compound & system & functional & remark & result \\
\hline
gas-phase reaction NH2F → NHF + H & - & ωB97M(2)//PBE0-D3(BJ) & not checked against measurements & DH_298 (bond dissociation enthalpy) 377.1 kJ/mol \\
gas-phase reaction Si(tBu)4 → Si(tBu)3 + tBu & - & r²SCAN-D4//PBE0-D3(BJ) & - & DH_298 (bond dissociation enthalpy) 245.0 kJ/mol \\
gas-phase reaction WCl(NH2)5 → WCl(NH2)4 + NH2 & - & r²SCAN-D4//PBE0-D3(BJ) & not checked against measurements & DH_298 (bond dissociation enthalpy) 206.3 kJ/mol \\
gas-phase reaction ReCp(C2Me2)(CO)2 → ReCp(C2Me2)(CO) + CO & C2Me2: 2-butyne & ωB97M-V//PBE0-D3(BJ) & not checked against measurements & DH_298 (bond dissociation enthalpy) 130.5 kJ/mol; ΔG (298 K, 1 bar) 78 kJ/mol; ΔG (500 K, 1 bar) 42 kJ/mol; ΔG (700 K, 1 bar) 8 kJ/mol \\
gas-phase reaction Nb(SiMe3)F4 → NbF4 + SiMe3 & - & r²SCAN-D4//PBE0-D3(BJ) & not checked against measurements & DH_298 (bond dissociation enthalpy) 192.9 kJ/mol \\
gas-phase reaction Ir(MeCp)(chd) → Ir(MeCp) + chd & chd: 1,3-cyclohexadiene & r²SCAN-D4//PBE0-D3(BJ) & not checked against measurements & DH_298 (bond dissociation enthalpy) 453.4 kJ/mol \\
the gas-phase reaction InMe2(SMe) → InMe2 + SMe & - & PBE0-D3(BJ) & not checked against measurements & DH_298 (bond dissociation enthalpy) 297.9 kJ/mol; ΔS of reaction at T = 298 K and p = 1 bar 157 J/(mol K) \\
the gas-phase reaction SnMe3(dmae) → SnMe3 + dmae & dmae: 2-dimethylaminoethoxo & r²SCAN-D4//PBE0-D3(BJ) & not checked against measurements & DH_298 (bond dissociation enthalpy) 306.7 kJ/mol \\
gas-phase reaction SnMe3Cl → SnMe2Cl + Me & - & CCSD(T)//PBE0-D3(BJ) & - & DH_298 (bond dissociation enthalpy) 292.2 kJ/mol \\
gas-phase reaction LaCp3(PMe3) → LaCp3 + PMe3 & - & ωB97M(2)//PBE0-D3(BJ) & not checked against measurements & DH_298 (bond dissociation enthalpy) 90.1 kJ/mol \\
the gas-phase reaction HfBr(NMe2)3 → Hf(NMe2)3 + Br & - & PBE0-D3(BJ) & not checked against measurements & DH_298 (bond dissociation enthalpy) 474.3 kJ/mol; ΔS of reaction at T = 298 K and p = 1 bar 140 J/(mol K) \\
gas-phase reaction ZnCl(hfac) → ZnCl + hfac & hfac: hexafluoroacetylacetonato & PBE0-D3(BJ) & not checked against measurements & DH_298 (bond dissociation enthalpy) 404.2 kJ/mol; ΔS of reaction at T = 298 K and p = 1 bar 191 J/(mol K) \\
gas-phase reaction InI2 → InI + I & - & CCSD(T)//PBE0-D3(BJ) & not checked against measurements & DH_298 (bond dissociation enthalpy) 85.9 kJ/mol \\
gas-phase reaction La(NH2)3 → La(NH2)2 + NH2 & - & r²SCAN-D4//PBE0-D3(BJ) & not checked against measurements & DH_298 (bond dissociation enthalpy) 374.4 kJ/mol \\
gas-phase reaction Zr(nPr)(OMe)3 → Zr(OMe)3 + nPr & - & r²SCAN-D4//PBE0-D3(BJ) & not checked against measurements & DH_298 (bond dissociation enthalpy) 253.7 kJ/mol \\
gas-phase reaction AlCl2(OiPr) → AlCl(OiPr) + Cl & - & PBE0-D3(BJ) & not checked against measurements & DH_298 (bond dissociation enthalpy) 476.2 kJ/mol; ΔS of reaction at T = 298 K and p = 1 bar 137 J/(mol K) \\
gas-phase reaction Nb(CF3)Cl4 → NbCl4 + CF3 & - & PBE0-D3(BJ) & not checked against measurements & DH_298 (bond dissociation enthalpy) 128.5 kJ/mol; ΔS of reaction at T = 298 K and p = 1 bar 182 J/(mol K) \\
gas-phase reaction SbH2(OSiMe3) → SbH2 + OSiMe3 & - & r²SCAN-D4//PBE0-D3(BJ) & not checked against measurements & DH_298 (bond dissociation enthalpy) 313.4 kJ/mol \\
gas-phase reaction MnCp(CO)2(SMe2) → MnCp(CO)(SMe2) + CO & - & r²SCAN-D4//PBE0-D3(BJ) & this method missed its lab check & DH_298 (bond dissociation enthalpy) 214.4 kJ/mol \\
the gas-phase reaction Zn(acac)2(C2H4) → Zn(acac)2 + C2H4 & acac: acetylacetonato & r²SCAN-D4//PBE0-D3(BJ) & not checked against measurements; a ligand is only loosely held & DH_298 (bond dissociation enthalpy) 12.1 kJ/mol \\
gas-phase reaction Pb(OtBu)2 → Pb(OtBu) + OtBu & - & ωB97M(2)//PBE0-D3(BJ) & not checked against measurements & DH_298 (bond dissociation enthalpy) 284.9 kJ/mol \\
gas-phase reaction NHCl2 → NCl2 + H & - & ωB97M(2)//PBE0-D3(BJ) & not checked against measurements & DH_298 (bond dissociation enthalpy) 335.5 kJ/mol \\
gas-phase reaction InMe3(PH3) → InMe3 + PH3 & - & PBE0-D3(BJ) & this method missed its lab check & DH_298 (bond dissociation enthalpy) 31.8 kJ/mol; ΔS of reaction at T = 298 K and p = 1 bar 132 J/(mol K) \\
gas-phase reaction Sn(NMe2)3(OiPr) → Sn(NMe2)3 + OiPr & - & r²SCAN-D4//PBE0-D3(BJ) & not checked against measurements & DH_298 (bond dissociation enthalpy) 266.7 kJ/mol \\